Computed values

At the rev-vdW-DF2 level, CH$_{3}$N(CH)CH$_{3}$ adsorbed on the Ru(0001) surface (remark: some starts fell apart, so it may be short-lived) shows a shortest interfacial C–Ru bond, adsorbate C to surface Ru of 2.09 Å, a shortest interfacial N–Ru bond, adsorbate N to surface Ru of 2.18 Å and a r(C–N) within the adsorbate of 1.48 Å.